Computed values

Compound & Space group & measured & Theory & Theoretical band gap [eV] \\
\hline
SiGe & P3m1 & Si0.5Ge0.5 (alloy, amorphous): optical gap = 1.43 eV (film, hydrogenated a-Si,Ge:H, about 50 at.% Ge, magnetron sputtered, Tauc plot) & hybrid DFT (HSE06) & 0.98 \\